Relaxed structures from a DFT study of Cr on In's site in InP (F-43m)

They can include metastable forms and reference structures, such as a clean host or a free molecule. Learned potentials proposed many of the starting structures, and made any amorphous part.

A periodic cell (CrIn107P108, net moment 3 μB), relaxed in HSE06:
216
Lattice="0 0 17.7201 0 17.7203 0 -17.7203 0 0" pbc="T T T"
In -5.909 0.005 0
In -8.861 2.953 0.001
In -11.831 5.89 0.001
In -5.917 5.917 0.003
In -0.005 5.908 0
In -14.767 8.858 0.002
In -8.862 8.862 0.003
In -2.953 8.861 0.001
In -17.714 11.81 0.004
In -11.807 11.807 0.006
In -5.89 11.831 0.001
In -14.743 14.744 0.015
In -8.858 14.767 0.002
In -11.81 17.714 0.004
P -16.339 1.345 1.372
P -1.346 16.34 1.371
P -10.336 1.475 1.478
P -4.434 1.486 1.471
P -13.321 4.399 1.468
P -7.385 4.431 1.478
P -1.486 4.433 1.47
P -16.245 7.382 1.477
P -10.345 7.374 1.474
P -4.431 7.385 1.478
P -13.287 10.331 1.48
P -7.374 10.345 1.474
P -1.475 10.336 1.478
P -16.231 13.275 1.482
P -10.331 13.287 1.48
P -4.399 13.321 1.468
P -13.274 16.231 1.482
P -7.382 16.245 1.477
In -2.907 0.008 2.894
In -11.824 2.946 2.949
In -0.008 2.907 2.893
In -14.774 5.895 2.949
In -2.945 11.824 2.949
In -17.706 14.795 2.912
In -5.895 14.774 2.949
In -14.793 17.706 2.913
In -8.859 -0.001 2.955
In -5.908 2.954 2.956
In -8.864 5.904 2.954
In -2.953 5.908 2.956
In -11.814 8.853 2.956
In -5.904 8.864 2.954
In 0.001 8.859 2.955
In -14.761 11.804 2.963
In -8.853 11.814 2.956
In -11.803 14.761 2.963
P -13.314 1.463 4.405
P -7.383 1.476 4.432
P -1.473 1.473 4.42
P -16.258 4.395 4.394
P -10.345 4.424 4.427
P -4.43 4.43 4.431
P -13.296 7.374 4.427
P -7.384 7.384 4.428
P -1.476 7.383 4.431
P -16.243 10.332 4.435
P -10.335 10.335 4.429
P -4.424 10.345 4.427
P -13.286 13.286 4.435
P -7.374 13.296 4.428
P -1.463 13.314 4.404
P -16.24 16.24 4.427
P -10.332 16.243 4.435
P -4.395 16.258 4.394
In -5.886 0 5.889
In -14.775 2.944 5.893
In -8.866 2.95 5.907
In -2.95 2.95 5.899
In -11.818 5.901 5.907
In -5.908 5.908 5.906
In 0 5.886 5.889
In -14.769 8.852 5.91
In -8.859 8.859 5.908
In -2.95 8.866 5.907
In -17.718 11.828 5.895
In -11.811 11.81 5.911
In -5.901 11.818 5.907
In -14.766 14.766 5.906
In -8.852 14.769 5.91
In -2.944 14.775 5.893
In -17.718 17.718 5.9
In -11.828 17.718 5.895
P -16.246 1.474 7.382
P -10.348 1.472 7.379
P -4.425 1.476 7.381
P -13.3 4.421 7.377
P -7.386 4.429 7.381
P -1.476 4.425 7.381
P -16.249 7.369 7.378
P -10.34 7.381 7.381
P -4.429 7.387 7.381
P -13.292 10.334 7.385
P -7.381 10.34 7.381
P -1.472 10.348 7.378
P -16.244 13.293 7.385
P -10.334 13.292 7.385
P -4.421 13.3 7.377
P -13.293 16.244 7.385
P -7.369 16.249 7.378
P -1.474 16.246 7.382
In -14.771 -0.001 8.862
In -8.862 0 8.856
In -2.949 0.001 8.862
In -11.823 2.948 8.861
In -0.001 2.949 8.862
In -5.907 2.952 8.856
In -14.772 5.897 8.861
In -8.863 5.906 8.859
In -2.952 5.907 8.856
In -11.815 8.858 8.861
In -5.905 8.863 8.859
In 0 8.862 8.856
In -14.769 11.814 8.863
In -8.858 11.815 8.861
In -2.948 11.823 8.861
In -11.814 14.769 8.862
In -5.897 14.772 8.861
In 0.001 14.771 8.862
P -13.3 1.474 10.346
P -7.383 1.475 10.336
P -1.476 1.476 10.343
P -16.246 4.422 10.345
P -10.344 4.428 10.333
P -4.431 4.431 10.334
P -13.295 7.38 10.335
P -7.385 7.385 10.334
P -1.475 7.383 10.336
P -16.248 10.343 10.344
P -10.338 10.338 10.336
P -4.427 10.344 10.333
P -13.294 13.294 10.342
P -7.379 13.295 10.334
P -1.474 13.3 10.346
P -16.246 16.247 10.344
P -10.343 16.248 10.344
P -4.422 16.246 10.344
In -5.901 0.003 11.818
In -0.001 0.001 11.827
In -14.778 2.943 11.832
In -8.865 2.952 11.81
In -2.956 2.956 11.815
In -11.819 5.904 11.813
In -5.908 5.909 11.811
In -0.003 5.901 11.818
In -14.77 8.858 11.813
In -8.861 8.861 11.813
In -2.951 8.866 11.81
In -17.718 11.83 11.829
In -11.814 11.814 11.814
In -5.903 11.819 11.813
In -14.771 14.771 11.823
In -8.858 14.77 11.813
In -2.943 14.778 11.832
In -11.83 17.718 11.829
P -16.256 1.471 13.32
P -10.34 1.475 13.292
P -4.426 1.481 13.298
P -13.294 4.427 13.294
P -7.391 4.433 13.285
P -1.481 4.425 13.299
P -16.246 7.381 13.291
P -10.341 7.383 13.288
P -4.432 7.391 13.285
P -13.293 10.336 13.29
P -7.383 10.341 13.288
P -1.475 10.34 13.292
P -16.248 13.315 13.32
P -10.336 13.293 13.289
P -4.427 13.294 13.294
P -13.315 16.248 13.32
P -7.381 16.246 13.291
P -1.471 16.256 13.32
In -8.86 0 14.767
In -2.94 0.029 14.798
In -11.818 2.95 14.769
In -0.029 2.939 14.799
In -5.913 2.959 14.763
In -14.773 5.901 14.77
In -8.866 5.908 14.767
In -2.958 5.913 14.763
In -11.817 8.859 14.768
In -5.908 8.866 14.767
In 0 8.86 14.767
In -14.767 11.814 14.77
In -8.859 11.816 14.768
In -2.949 11.818 14.769
In -17.708 14.805 14.823
In -11.814 14.767 14.769
In -5.902 14.772 14.77
In -14.804 17.708 14.822
P -13.289 1.47 16.25
P -7.385 1.479 16.242
P -16.254 4.426 16.246
P -10.341 4.427 16.244
P -4.451 4.451 16.235
P -13.294 7.379 16.244
P -7.39 7.39 16.241
P -1.479 7.385 16.242
P -16.242 10.334 16.244
P -10.335 10.335 16.243
P -4.427 10.341 16.244
P -13.279 13.279 16.244
P -7.379 13.294 16.244
P -1.469 13.29 16.25
P -10.334 16.242 16.244
P -4.427 16.254 16.245
P -1.467 1.465 16.335
P -16.275 16.277 16.397
Cr -0.015 0.015 17.64
In -14.81 2.91 17.713
In -2.98 2.98 17.71
In -2.911 14.81 17.713
